H-phase Ti2AlN was studied in rMS-RPBEl, where its density of states N(E) averaged over approximately EF ± 0.4 eV equals 0.418 states/eV per atom.